DFT results

Crystal & Space group & System & Method & Remark & Calculated energy band gap [eV] \\
\hline
TiBr2I & Cmcm & - & N12 & doubtful: the cell's symmetry or starting geometry may have kept it from a lower structure & 0.0 \\
Ti2CuH2 & I4/mmm & (100) surface, 7.8 Å film & HSEsol & - & 0.0 \\